DFT results

## Si grain-boundary diffusion in the Σ = 11 (113)[1$\bar{1}$0] symmetric tilt GB of FCC Ir
r2SCAN results
remark: this method missed its lab check
segregation energy from its most stable site in bulk Ir (negative if bound): -0.54 eV

## heavily antimony-doped GaAs (F-43m, 1.4×10²¹ dopant atoms/cm³ on 6.25% of the arsenic sites), periodic array of neutral dopants, at the undoped r2SCAN lattice, no spin-orbit coupling
r2SCAN results
remark: not checked against measurements
energy of the conduction valley at L relative to the band edge (undoped host): 0.411 eV
change on doping in the energy of the conduction valley at L relative to the band edge: -0.044 eV